Calculated properties

* CdZn4Te5 (space group I-4): DFT-PBEsol (remark: without LO-TO splitting) highest-frequency Γ mode without LO–TO splitting 182 cm⁻¹
* SrVCoP2 (space group I-4m2), (100) surface, 5.7 Å film: DFT-r2SCAN density of electronic states g(E) within roughly 0.2 eV on either side of the Fermi level 0.497 states/eV per atom, spin polarisation of the electronic states near the Fermi level 30.54 %, largest atomic spin magnetic moment 1.901 μ_B